Simulation summary

Crystal  Symmetry  Case  Theory  Remark  Result
NiPdRh<sub>4</sub>S<sub>8</sub>  F-43m, no. 216  -2.4% biaxial strain in the (001) plane  PET-OMat-S (machine-learned potential)  -  volume 16.6 Å3/atom
Hf2TiMoSi4  Pm  -  PBE  -  density of states within about 0.2 eV of the Fermi energy 0.542 states/eV per atom
In<sub>4</sub>TeSe<sub>2</sub>S  -  nanosheet  r2SCAN  -  hole effective mass m<sub>h</sub>* harmonically averaged over directions 0.276 m_e
GeSi<sub>2</sub>O<sub>6</sub>  C2, no. 5  -  PBE0@PBE  -  theoretical bandgap 7.47 eV
BiIn<sub>2</sub>GaSe<sub>6</sub>  R3, no. 146  -  PET-OMat-S (machine-learned potential)  -  volume 26.9 Å3/atom
ZrN  P6<sub>3</sub>/mmc, no. 194  -1.5% biaxial strain in the (0001) plane, other dimensions held  CHGNet 0.3.0 (machine-learned potential)  without LO-TO splitting  top zone-centre optical mode 440 cm⁻¹
Y2CdSe4  P3m1  P3m1 order with 25% unlike pairs  PBEsol  -  mass per unit volume 4.418 g/cm³; mean nearest-neighbour distance 2.641 angstrom; unit cell dimension a 4.674 angstrom; cell parameter along the c axis 24.08 angstrom
PbHgSeTe  R3m, no. 160  -  PBEsol  -  mass per unit volume 9.191 g/cm³; mean nearest-neighbour distance 2.967 angstrom; unit cell dimension a 4.312 angstrom; cell parameter along the c axis 20.68 angstrom; average Hg-site bond length (6 nearest neighbors) 2.963 angstrom
SnGeTe<sub>2</sub>  R-3m, no. 166  +1.6% biaxial strain in the (0001) plane  LDA  -  volume 28.5 Å3/atom
YIn<sub>2</sub>AlN<sub>4</sub>  I4/mmm, no. 139  -  MACE-MPA-0+D3(BJ) (machine-learned potential)  without LO-TO splitting  top zone-centre optical mode 527 cm⁻¹
V<sub>3</sub>Co<sub>3</sub>AsP  C2, no. 5  -  PBE  -  maximum local spin moment 0.240 μB
beta-LiAl  -  -  PET-MAD-S 1.6 (machine-learned potential)  -  shear modulus (VRH average) 38.13 GPa; Hill-averaged Young's modulus 89.58 GPa; C11 72.61 GPa; C12 32.55 GPa; C44 58.57 GPa; Poisson's ratio from the Hill-averaged bulk and shear moduli 0.175